First-principles data

compound	space group	theory	result
Y2AgSb4	P-4m2	r²SCAN+rVV10	Y 4d projected DOS at the Fermi level (states/eV per Y atom) 0.30; Ag 4d projected DOS at the Fermi level (states/eV per Ag atom) 0.090; Sb 5s projected DOS at the Fermi level (states/eV per Sb atom) 0.031; Sb 5p projected DOS at the Fermi level (states/eV per Sb atom) 0.46
trigonal BaNbVO<sub>6</sub>	P3, trigonal	r²SCAN	energy above hull (E<sub>hull</sub>) 58 meV/atom; atomisation energy per atom 6.29 eV/atom; ρ<sub>calc</sub> 4.69 g cm⁻³